Simulation summary

(11-2) HfNb5C4 surface (C2/m); DFT-r2SCAN; γ_surf 2.14 J m-2
Ta2WRu (Fm-3m); DFT-r2SCAN; net spin moment 0.00 μ_B/atom
(10-14) Ti7Al6 surface (R-3m); DFT-r2SCAN; work function Φ 3.86 eV
BaCoO2 (P3121); DFT-r2SCAN; net spin moment 0.00 μ_B/atom
strontium digermanide (Pnma); r2SCAN+rVV10; elastic shear modulus 24 GPa; Young modulus 60 GPa
angelellite (Fe4O3(AsO4)2) (P-1); r2SCAN+U; ΔEf -1.59 eV/atom
Li4SnSe4 (Pnma); r2SCAN+rVV10; wavenumber of the lowest optical phonon at the Γ point 22 cm^-1; highest zone-centre vibrational frequency including the LO shift 436 cm^-1; polar coupling factor 1/ε(∞) − 1/ε(0) 0.1064
YAuO2 (P63/mmc); DFT-r2SCAN; calculated Eg^dir 3.11 eV
Al2(CN2)3 (R-3c); an optimally tuned hybrid (PBE-based); calculated band gap indirectness (E_dir − Eg) from the optimally tuned hybrid 0.02 eV; tuned short-range Fock exchange fraction α 32.3 %; spread of the WF selected for tuning 1.18 Å²
(102) PbY2Te4 surface (Pnma); DFT-r2SCAN; γ_surf 0.32 J m-2
Nb6Co7 mu phase; r2SCAN+rVV10; density 9.02 g cm⁻³; energy relative to competing phases 31 meV atom⁻¹; E_coh 5.90 eV/atom; density of states at the Fermi energy 0.88 per eV per atom
ZrNb2C3 (P-3m1), spin-orbit: if heavy; anisotropic Eliashberg theory in r2SCAN; anisotropic Migdal–Eliashberg critical temperature Tc (r²SCAN, SOC-corrected where applicable) 8.5 K
Ca4TiN4 (P-1); r2SCAN+rVV10; net spin moment 0.00 μ_B/atom
(010) Mn6AlSi surface (C2/m); DFT-r2SCAN; work function Φ 4.28 eV
Ta2Pd3Se8 (Pbam); r2SCAN's bands fitted to HSE06's (with spin-orbit coupling); electronic band gap used (HSE06 hybrid functional, spin-orbit effects included) 1.24 eV
Bi8Se3 (R-3m); r2SCAN+rVV10; ΔEf -0.19 eV/atom
ErZn3P3 (P63/mmc); DFT-HSE06; phonon thermal conductivity along a at 300 K from the BTE with HSE06 force constants 4.90 W/(m·K); κL along b at 300 K (BTE, HSE06) 4.90 W/(m·K); HSE06 κph(300 K) along the crystallographic c axis from the Peierls–Boltzmann equation 1.09 W/(m·K); Λ at κ_cum/κL = 0.5 (HSE06 phonon BTE, 300 K) 15.0 nm; κL,avg (300 K, isotopically pure, BTE, HSE06) 3.72 W/(m·K); HSE06-BTE ratio of four-phonon to total scattering for heat-conducting modes at T = 300 K 14.9 %
Ti3Si2 (P4/mbm); anisotropic Eliashberg theory in r2SCAN; anisotropic Migdal–Eliashberg critical temperature Tc (r²SCAN, SOC-corrected where applicable) 0.0 K
(10-12) HfSe surface (P-6m2); r2SCAN+rVV10; γ_surf 1.69 J m-2
In3GaO6 (R-3); DFT-HSE06; calculated Eg^dir 3.12 eV; calculated band gap with SOC 3.03 eV; density 6.97 g cm⁻³; energy relative to competing phases 26 meV atom⁻¹
SmThN2 (R-3m); DFT-r2SCAN; ΔEf -1.77 eV/atom
Tb2Ni3Si5 (Ibam); DFT-r2SCAN; ħω_p (r²SCAN) 3.36 eV; line resistivity at 8 nm linewidth and 300 K (square cross-section, r2SCAN) 37.1 μΩ cm; phonon-limited resistivity at 77 K from the Ziman formula (r2SCAN) 2.63 μΩ cm; r2SCAN Drude scattering time τ at 300 K 19.1 fs; temperature coefficient of resistivity (TCR) due to electron-phonon scattering at 300 K, calculated with r2SCAN 0.395 % per K; resistivity anisotropy ρ_max/ρ_min (r2SCAN) 1.87
HgZnSeS (R3m); DFT-HSE06; ΔEf -0.55 eV/atom
InSiS3 (P-31m); HISS; calculated electronic band gap at the HISS level 2.55 eV; calculated HISS minimum direct gap minus fundamental gap 0.77 eV